crystal & space group & system & method & remark & χ (semilocal DFT) [eV] & ionization energy (IE) calculated with a semilocal XC functional [eV] \\
\hline
(100) Ba2SeO5 surface & No. 107 & - & r²SCAN & a learned potential puts a cut that couldn't be used 0.15 J/m² lower & 3.12 & 5.87 \\
HgCd4S5 & R3m & (11-20) surface & r²SCAN+rVV10 & - & 4.99 & 5.95 \\